DFT results

A surface O atom (bonded to H and Al, and to Si of the adsorbate; donating an H bond to I; 0.3 Å below the adsorbate-free surface's top heavy atom) beside reacted SiI4 (split into I3Si (on O) and I (with no bond to the surface)) on am-Al2O3 with a surface OH concentration of 7.2 per nm² (coverage 0.90 per nm²) was studied in r2SCAN on r2SCAN+rVV10 geometries (remark: one small patch, and a learned potential made the glass; the surface is metastable, as it has a lower form; other products may be lower), where its Bader charge of O (ground state) equals -1.57 e and its Bader charge of O (with the core hole, counting its charge) equals -0.96 e.
A surface O atom (bonded to Si, and to Hf of the adsorbate; 0.3 Å below the adsorbate-free surface's top heavy atom) beside the adsorbed product of the step O-HfBr3* + H2S → O-HfBr2(SH)* + HBr (earlier: HfBr4 binds at O-H and loses Br as HBr) on α-cristobalite SiO2(101) with 4.9 single silanols per nm² (coverage 0.61 per nm²) was studied in r2SCAN on r2SCAN+rVV10 geometries (remark: the product may have lower forms), where its Bader charge of O (ground state) equals -1.43 e and its Bader charge of O (with the core hole, counting its charge) equals -0.82 e.